{"formula": "Th2FeB10", "sg": "Pbam", "case": "(100) surface, ending in B over B and ThB2", "xc": "DFT (r2SCAN)", "electron work function [eV]": 4.26}